Computed values

Compound, Symmetry, Case, Method, Remark, Result
trigonal BiSr4LiTe3, "P-3m1, trigonal", -, r2SCAN+rVV10, -, atomic volume 34.5 Å³/atom
orthorhombic MoInO4, "Cmmm, orthorhombic", -, r2SCAN+U, the magnetic order is undecided, maximum local magnetic moment 0.56 μ_B; Js 0.16 T; energetic preference for ferromagnetism over the lowest-lying alternative ordering 0.0 meV per magnetic atom
trigonal Zn2SbB3O9, "P-3c1, trigonal", -, r2SCAN+rVV10, -, atomic volume 9.7 Å³/atom
ZnBeAlPN4, P21/c, (130) surface, r²SCAN, -, E_surf 1.81 J/m2
trigonal Pt2V2C(0001) slab, "P-3m1, trigonal", -, r²SCAN, -, E_vac − EF 4.63 eV
Cu2MgTiO4, C2/m, -, r²SCAN, -, atomic volume 11.3 Å³/atom
monoclinic Cs6BSb3, "P21/m, monoclinic", -, r2SCAN+rVV10, -, ρ 4.84 g/cm³; energy relative to the most stable decomposition products 146 meV/atom; cohesive energy Ec 2.34 eV/atom
triclinic Ti9O17, "P-1, triclinic", -, r²SCAN, -, shear modulus G 100 GPa; Young modulus 258 GPa